Calculated properties

| crystal | symmetry | theory | mean Bader atomic volume of strontium [Å³] | mean Bader atomic volume of zinc [Å³] | mean Bader atomic volume of indium [Å³] |
|---|---|---|---|---|---|
| Sr6Zn2In | Immm | r2SCAN | 28.9 | 48.3 | 72.1 |